{"formula": "amorphous InGaZnO4 cooled from the melt at 3 K/ps", "case": "O atom (neighbours Ga at 1.81 Å (which has 4 O), In at 2.15 Å (5 O), In at 2.17 Å (7 O)), pristine, quenched model 6, 1 eV broadening, energies calibrated against the measured ZnO peak", "xc": "r2SCAN with a full core hole", "remark": "not checked against measurements; a learned potential made the glass", "O K-edge XAS peak cross-section (1st of 3 peaks) [Mb]": 1.03, "σ_abs at O K-edge peak 2 of 3 [Mb]": 0.66, "σ_abs at the 3rd of 3 O K-edge peaks [Mb]": 0.40}